Simulation summary

ZnLiH₂ in P4/mmm, constrained to the AgZnH₂ lattice / r2SCAN meta-GGA / mean distance to the nearest neighbour: 1.912 Å / mean distance from the Li site to its 8 nearest neighbours: 2.672 Å
ordered Cd₀.₂₅Zn₀.₇₅S₀.₇₅Se₀.₂₅ in P3m1 / DFT (PBEsol) / volume: 21.3 Å³ per atom
Fe₂LaSrO₆ in P4/mmm, spin polarisation off / DFT (PBEsol) (remark: doubtful) / lattice constant c: 7.496 Å
ZnSn₃O₄, sheet, under an in-plane biaxial strain of +4.5% / DFT (PBEsol) (remark: doubtful) / ionization potential: 5.13 eV
W3MoSe8 in Imm2, +0.5% biaxial strain in the (001) plane / DFT-LDA / hole mass (harmonic mean over directions): 0.854 m_e
karelianite (divanadium trioxide), +2.4% axial strain in the [0001] direction / MACE-MPA-0 (machine-learned potential) (remark: doubtful: it relaxed to a cell whose proportions differ from the given one's by over 8%) / energy relative to the unstrained cell: 3.305 meV/atom / uniaxial stress, positive in tension: 4.309 GPa
TlCsF₃ in Fm3̄m, biaxially strained by +1.6% in the (110) plane / PET-OMAD-S (machine-learned potential) / energy relative to the unstrained cell: 1.373 meV/atom / mean in-plane stress, positive in tension: 0.621 GPa
aluminum(III) oxide in P3₁21 / DFT (PBEsol) / density: 2.769 g/cm³ / mean distance to the nearest neighbour: 1.736 Å / lattice constant a: 5.066 Å / lattice constant c: 8.254 Å / mean distance from the Al site to its 3 nearest neighbours: 1.765 Å [measured: Al2O3 (phase not stated): density 3.9 g/cm³ (alumina)]
ordered Sc₀.₈In₀.₂N in R3̄m, biaxially strained by +0.75% in the (0001) plane / DFT (PBEsol) / energy relative to the unstrained cell: 1.767 meV/atom / mean in-plane stress, positive in tension: 3.470 GPa
SnNbS₃Se in P3m1 / r2SCAN meta-GGA / density of states within about 0.2 eV of the Fermi level: 0.366 states/eV per atom
GaB₃P₄ in P4̄3m / PET-OMAD-S (machine-learned potential) / Vickers hardness (empirical estimate): 14.32 GPa / longitudinal speed of sound in a polycrystal: 8.683 km/s / transverse speed of sound in a polycrystal: 5.219 km/s / elastic Debye temperature: 722.2 K
Ga₂InYO₆ in P3̄m1, biaxially strained by -3% in the (0001) plane / PET-OMAD-S (machine-learned potential) / volume: 11.6 Å³ per atom